First-principles data

According to r2SCAN+rVV10, CaSe(100)/CaAgP(10-10) has a work of separation of 0.930 J/m2, a shortest nearest-neighbour distance across the interface of 2.78 angstrom and an interface dipole potential of -0.878 eV.